An O atom (bonded to 2 In, 1 Ga and 1 Zn at 1.91 to 2.55 Å) in reduced-density amorphous InGaZnO4 (ρ = 5.53 g cm⁻³) (quenched, defect-free, sample ID 1) was studied in r²SCAN with semicore states (remark: such values missed their lab check; a learned potential made the glass), where its ¹⁷O quadrupolar coupling constant C_Q equals 2.92 MHz.